Calculated properties

Crystal; Case; Method; Remark; Result
α-cristobalite SiO2(101) with 4.9 single silanols per nm²; band of the antisymmetric Ru-C stretch of C bonded to O and Ru (one mode per cell) at the reacting site after the step O-Ru(C5H5)(CO)2* + H2O → O-Ru(OH)(CO)2* + CpH (earlier: RuCpEt(CO)2 binds at O-H and loses Et as C2H6), 1.6 nm² cell; rev-vdW-DF2; "not checked against measurements; the product may have lower forms; less sure, as it couples to atoms that were held"; absolute IR intensity A per cell (E-field perpendicular to the surface) 0.0 km/mol
otherwise H-terminated Si(110); "band of the bend of SiH bonded to Ge and two Si (mixed with the bend of SiH bonded to three Si; 2 modes per cell) beside the reacting site before the step SiH2Cl2(g) → SiH2Cl* + Cl* (at two bonded surface atoms (bare Si and bare Ge)), lateral cell size 1.3 nm²"; DFT-PBEsol; "not checked against measurements; rough, from few k-points"; sum of the two in-plane components of the infrared intensity per cell 440 km/mol